crystal	case	theory	remark	activation barrier from the adsorbed reactant [eV]
reaction Ir(MeCp)(chd)* → Ir(MeCp)* + chd* on Ir(111) precovered with 5.6 CO per nm²	1.61 nm² cell, chd: 1,3-cyclohexadiene	optB88-vdW//rev-vdW-DF2	the same calculation in rev-vdW-DF2 missed its lab check on clean surfaces' barriers; includes a transfer of charge that depends on the cell, and is probably overstated; DFT didn't follow the whole path	0.79
reaction Ru(CH2CHCHCH2)(PhEt)* → Ru(CH2CHCHCH)(PhEt)* + H* on Ru(0001) precovered with 5.0 O per nm²	1.59 nm² cell, PhEt: ethylbenzene	r²SCAN+rVV10//rev-vdW-DF2	the same calculation in rev-vdW-DF2 missed its lab check on clean surfaces' barriers; a pose with a barely broken bond is lower; an adsorbed state may be short-lived	0.70
reaction Rh(MeCp)(chd)* → Rh(chd)* + (MeCp)* on Rh(211) precovered with 11.2 H per nm²	1.78 nm² cell, chd: 1,3-cyclohexadiene	optB88-vdW//rev-vdW-DF2	the same calculation in rev-vdW-DF2 missed its lab check on clean surfaces' barriers; an adsorbate's ring lies on the surface, and has nearly left its metal	0.13
the reaction RuCl2(CO)* → RuCl2* + CO* on Al/Ru-terminated RuAl(110)	-	RPBE//rev-vdW-DF2	the saddle has no imaginary mode on a rigid slab; the saddle is mainly another motion than the bond's breaking	0.23